Within r2SCAN-L, CrMnPt$_6$ in No. 123 is found to have a density of states within about 0.2 eV of the Fermi level of 1.123 states/eV per atom, a spin polarisation near the Fermi level of 41.83 % and a largest spin moment on one atom of 3.935 μB.